Computed values

* Na2KP in No. 225, (110) facet, 7.6 Å thick film: SCAN+rVV10 IP 3.22 eV
* NiMnS4, P atom occupying a S lattice site (P(S)) (next to 1 Mn and 2 Ni) in a sheet, 1 out of 24: hybrid DFT (HSE06) (remark: doubtful) IP 5.98 eV
* Al2MgBa2As4 in No. 12, (010) facet, 8.1 Å thick film: r²SCAN+rVV10 IP 3.44 eV
* Ga4BAs4Sb in No. 160, (11-20) facet, 3.9 Å thick film: hybrid DFT (HSE06) IP 5.73 eV
* Ba2SrSb2 in P-3m1, (11-20) surface, 8.6 Å film: TASK IP 2.84 eV
* ordered Zr0.5Ti0.5O2, slab cut parallel to the (110) plane, approximately 7 Å in thickness, {100}-oriented with respect to the parent tetragonal axes: MS-B86bl IP 7.43 eV
* Cd4HgS3Te2 in Cm, (010) surface, 8.6 Å film: r²SCAN+D4 IP 5.80 eV
* CdSnBi2 in I-42d, (110) surface, 4.7 Å film: mBEEF IP 4.83 eV
* MoAl2O6 in No. 136, (001) facet, 12.9 Å thick film: WC IP 5.09 eV
* ZrHf2Se6, ultrathin sheet: DFT (PBEsol) IP 5.47 eV
* CaInO2Cl in C2/m, (100) surface, 10.8 Å film: DFT (PBEsol) IP 6.45 eV
* ordered In0.5Ga0.5P in No. 26, (110) facet, 10.3 Å thick film: hybrid DFT (HSE06) IP 5.62 eV
* MoRbPO5Cl in No. 129, (100) facet, 6.5 Å thick film: SOGGA IP 4.39 eV
* ordered Sn0.25Ge0.75 in No. 25, (110) facet, d_slab = 10.6 Å, hydrogen termination: DFT-LDA IP 4.37 eV
* Cu2MoSe4 in P-42m, sheet, 1 layer: rev-vdW-DF2 IP 5.35 eV
* CrOCl, N substituting for O in a sheet, 12.5% N: LAK IP 6.78 eV
* MgLiH3 in No. 148, (11-20) facet, 5.0 Å thick film: hybrid DFT (HSE06) IP 5.57 eV
* PtSnHfSe6, neutral Se antisite on the Pt site (Se(Pt)) in a sheet, 36 atoms/cell: rev-vdW-DF2 IP 6.02 eV
* RhLaNP in No. 129, (100) facet, 3.9 Å thick film: DFT (PBEsol) IP 3.14 eV
* ordered SrSe0.8Te0.2 in No. 87, (001) facet, 6.3 Å thick film: hybrid DFT (HSE06) IP 5.14 eV
* K2PdF4 in C2/m, (110) surface, 10.0 Å film: DFT-LDA IP 4.79 eV
* Al2SrTe4 in No. 125, (100) facet, 12.3 Å thick film: DFT-LDA IP 5.60 eV
* Sn4SSe7 in Cm, sheet, 2 layers: SCAN (remark: doubtful) IP 6.26 eV
* SnAg2RaS4 in No. 23, (010) facet, 7.2 Å thick film: SCAN+rVV10 IP 6.08 eV